First-principles data

- Cu$_{4}$RhTi (F$\bar{4}$3m), Hf$_{\mathrm{Ti}}$, sublattice concentration 1/4: WC density of states within about 0.4 eV of the Fermi level 0.633 states/eV per atom
- AuZr$_{2}$Ge$_{2}$ (P4/mbm): DFT (r2SCAN) density of states within about 0.2 eV of the Fermi level 0.366 states/eV per atom
- NiTi2O5 (Cmcm): DFT (r2SCAN) calculated widest gap near the Fermi level 1.412 eV, calculated gap between filled and empty levels 1.412 eV
- TiZr$_{2}$HfS$_{2}$O$_{6}$ (C2): SCAN (remark: doubtful: it includes the strain energy of another functional's geometry) energy of mixing from HfZr2TiO8 and HfZr2TiS8 in the C222 structure 232.3 meV/atom
- Al$_{4}$Pt$_{2}$RhRu (P4mm), (110) facet, 6.5-Å-thick slab: DFT (r2SCAN) mean distance to the nearest neighbour 2.537 Å, distance between the film's outermost nuclei 4.623 Å, shortest distance between two atoms 2.449 Å
- V$_{2}$CoK$_{2}$O$_{7}$ (P$\bar{4}$2$_{1}$m): hybrid DFT (HSE06) calculated widest gap near the Fermi level 3.780 eV, calculated gap between filled and empty levels 3.780 eV, largest spin moment on one atom 2.608 μB
- strontium hexafluorogermanate (R$\bar{3}$), neutral Cu$_{\mathrm{i}}$, relative to the pure elements, supercell of 32 atoms: SevenNet-0 (machine-learned potential) defect formation energy 2.55 eV
- Fe$_{3}$N$_{2}$ (Pnma): AM05 net moment 1.32 μB/atom
- CdNi$_{4}$Pr (F$\bar{4}$3m): OFR2 density of states within about 0.4 eV of the Fermi level 1.247 states/eV per atom, spin polarisation near the Fermi level 58.32 %, largest spin moment on one atom 1.734 μB
- In$_{2}$Cu$_{5}$Ni (P4/mmm), neutral O$_{\mathrm{i}}$, relative to the pure elements, supercell of 32 atoms: r2SCAN+rVV10 defect formation energy -0.55 eV
- Au$_{4}$RhY$_{5}$ (P4/mmm), (110) facet, 9.9-Å-thick slab: hybrid DFT (HSE06) calculated band gap 0.00 eV
- GaInAsSb (P4mm), (110) facet, 16.1-Å-thick slab: DFT (PBEsol) surface energy 0.28 J/m2